Simulation summary

titanium oxybromide (Pmmn) was studied in DFT (r2SCAN), where its binding energy per atom relative to free atoms equals 5.35 eV atom⁻¹.